Q: What does GGA-PBE give for AlGaNSb in Pc, monoclinic ([001] axis strained uniaxially by +1.5%)?
A: The average volume per atom is 18.8 Å^3/atom.

Task: estimate the AM05 result for CSi3 in P3m1, trigonal.
Answer: calculated electronic band gap 0.00 eV

Task: estimate the r²SCAN result for Ge3N4 in P31c (-2% biaxial strain in the (0001) plane).
Answer: average volume per atom 12.1 Å^3/atom

Task: estimate the GGA-PBE result for Na3HF2 in C2/m, monoclinic ([100] axis strained by +1.6%, remaining dimensions unchanged).
Answer: ⟨dNN⟩ 2.358 Å, shortest F–neighbor distance in the first coordination shell 2.351 Å and maximum first-shell bond length around fluorine 2.393 Å

Task: estimate the GGA-PBEsol result for NiAuSi4 in P4/mmm.
Answer: average volume per atom 15.3 Å^3/atom

Task: estimate the LDA result for MgPdO2 in R-3m.
Answer: density of electronic states g(E) within roughly 0.2 eV on either side of the Fermi level 1.286 states/eV per atom and average vF 1.591 10⁵ m/s

Task: estimate the rev-vdW-DF2 result for a sheet of GeBiSbSe4.
Answer: E_vac − E_VBM 5.83 eV

Task: estimate the PBE+D3(BJ) result for ZrSnSe4 in P2/m, monoclinic (same cell size and shape as ZrSnS4).
Answer: density of electronic states g(E) within roughly 0.2 eV on either side of the Fermi level 0.212 states/eV per atom